Simulation summary

* Hg₁₆Cd₁₅ReO₁₆Se₁₆ (P1): r²SCAN ΔEf -0.6 eV per atom
* Sc2Ti2N3 (C2/m): r²SCAN ΔEf -1.8 eV per atom
* Cs₁₆Ag₇Nd₈SnBr₄₈ (Fm3̄m): HSEsol ΔEf -1.7 eV per atom
* Zr₂GaC (P6₃/mmc): LDA ΔEf -0.8 eV per atom